Ta8CP3 (P422) was studied in DFT (LDA), where its density of states within about 0.4 eV of the Fermi level equals 0.565 states/eV per atom. Within DFT-r2SCAN, Cd4Ag4Bi3Sb (I4mm) is found to have a density of states within about 0.4 eV of the Fermi level of 0.312 states/eV per atom, a shear modulus (Hill average) of 9.57 GPa, a Young's modulus (Hill average) of 27.24 GPa, an elastic constant C11 of 62.37 GPa, an elastic constant C12 of 54.90 GPa and an elastic constant C13 of 54.94 GPa. Ni8AgSn3 (P-6m2) was studied in DFT-PBEsol, where its density of states within about 0.4 eV of the Fermi level equals 0.755 states/eV per atom. Ti4VGe3 (I4/mcm) (+2.4% uniaxial strain along [110]) was studied in DFT-r2SCAN, where its density of states within about 0.4 eV of the Fermi level equals 0.797 states/eV per atom, its energy relative to the unstrained cell equals 7.398 meV/atom and its uniaxial stress, positive in tension equals 6.480 GPa. Al3B3N4As2 (P3m1) (-1% biaxial strain in the (0001) plane) was studied in rev-vdW-DF2, where its density of states within about 0.4 eV of the Fermi level equals 0.098 states/eV per atom, its energy relative to the unstrained cell equals 2.452 meV/atom and its mean in-plane stress, positive in tension equals -3.469 GPa. Zr2Fe8SiGe3 (Amm2) (spins ferromagnetic) was studied in HISS, where its density of states within about 0.4 eV of the Fermi level equals 0.242 states/eV per atom, its spin polarisation near the Fermi level equals -36.66 % and its largest spin moment on one atom equals 3.186 μB. Within vdW-DF-cx, TiW3Si2C6 (P3m1) (remark: doubtful: the average over energy may be far from the value at the Fermi level itself, and can even change the other way) is found to have a density of states within about 0.4 eV of the Fermi level of 0.388 states/eV per atom. Within DFT (LDA), Zr2FeZn3 (P63/mmc) is found to have a density of states within about 0.4 eV of the Fermi level of 0.964 states/eV per atom and a spin polarisation near the Fermi level of -15.75 %. Mo6Al7 (R-3m) (-2% uniaxial strain along [0001]) was studied in DFT (LDA), where its density of states within about 0.4 eV of the Fermi level equals 0.560 states/eV per atom. Ca8Pd6CuAg (Fmm2) (-1.5% biaxial strain in the (100) plane) was studied in DFT-PBEsol, where its density of states within about 0.4 eV of the Fermi level equals 0.384 states/eV per atom, its energy relative to the unstrained cell equals 3.030 meV/atom and its mean in-plane stress, positive in tension equals -1.273 GPa. Within DFT-HSE06, Zr2IrCo (R-3m) is found to have a density of states within about 0.4 eV of the Fermi level of 0.335 states/eV per atom and a largest spin moment on one atom of 1.850 μB. Within DFT-PBEsol, FeRh2Ge (I4/mmm) (spins up-up-down) is found to have a density of states within about 0.4 eV of the Fermi level of 0.927 states/eV per atom, a spin polarisation near the Fermi level of -15.32 %, a largest spin moment on one atom of 2.976 μB and an energy relative to the parallel start of 62.44 meV per Fe atom. MgRuO4 (I41/a) was studied in MS1, where its density of states within about 0.4 eV of the Fermi level equals 0.261 states/eV per atom, its spin polarisation near the Fermi level equals 58.83 % and its largest spin moment on one atom equals 1.037 μB. Within rev-vdW-DF2, NbZrV2Se8 (P2/m) (at 1 GPa) is found to have a density of states within about 0.4 eV of the Fermi level of 0.631 states/eV per atom, a spin polarisation near the Fermi level of 24.05 % and a largest spin moment on one atom of 0.927 μB. Within DFT-r2SCAN, NbSiC2 (P3m1) is found to have a density of states within about 0.4 eV of the Fermi level of 0.368 states/eV per atom. Within DFT-PBEsol, TiNiCo6 (P4/mmm) (P4/mmm order with 33% unlike pairs) is found to have a density of states within about 0.4 eV of the Fermi level of 1.173 states/eV per atom, a spin polarisation near the Fermi level of -56.32 %, a largest spin moment on one atom of 1.586 μB, a magnetocrystalline anisotropy (positive for an easy axis) of -0.003 meV/atom, a magnetocrystalline anisotropy per volume (positive for an easy axis) of -0.049 MJ/m³ and an orbital moment of the most magnetic element of 0.066 μB. FeCo2Ni9 (P4/mmm) was studied in optPBE-vdW, where its density of states within about 0.4 eV of the Fermi level equals 1.302 states/eV per atom, its spin polarisation near the Fermi level equals -71.27 % and its largest spin moment on one atom equals 2.810 μB. Within r²SCAN-L, In7AlSb8 (Pmm2) (remark: doubtful) is found to have a density of states within about 0.4 eV of the Fermi level of 0.433 states/eV per atom. Ni12AlP3 (P4/mmm) (-1.6% biaxial strain in the (100) plane) was studied in DFT-HSE06, where its density of states within about 0.4 eV of the Fermi level equals 0.390 states/eV per atom, its energy relative to the unstrained cell equals 5.660 meV/atom and its mean in-plane stress, positive in tension equals -5.507 GPa. BaRhPO6 (P-31c) was studied in vdW-DF-C09, where its density of states within about 0.4 eV of the Fermi level equals 0.605 states/eV per atom. Within PBEsol+D3(BJ), Mg4TeSeS10 (P-1) is found to have a density of states within about 0.4 eV of the Fermi level of 0.277 states/eV per atom. MoPd2Cu (Fmmm) was studied in DFT-PBEsol (remark: doubtful: it relaxed to a cell whose proportions differ from the given one's by over 8%), where its density of states within about 0.4 eV of the Fermi level equals 0.890 states/eV per atom. Within DFT (LDA), Ru13Sn3 (Pm-3m) is found to have a density of states within about 0.4 eV of the Fermi level of 1.688 states/eV per atom, a spin polarisation near the Fermi level of -2.49 % and a largest spin moment on one atom of 1.094 μB. Within DFT-HSE06, W2Rh2CoAl5 (P1) (Cm order) is found to have a density of states within about 0.4 eV of the Fermi level of 0.297 states/eV per atom.